Simulation summary

Zr$_6$O$_2$N (space group Pnnm, No. 58), C at an interstitial site by r²SCAN -> binding energy (BE) of one additional C atom 1.41 eV, effective volume of one added carbon atom 3.8 Å³, Δμ$_{tot}$ of the cell upon incorporation of a single C atom 0.00 Bohr magnetons